DFT results

a search for other structures (r²SCAN, from learned potentials' guesses) predicts that CoFeMn2P2 (No. 26) has an energy of the lowest competing structure found in a search relative to this crystal of 22 meV per atom.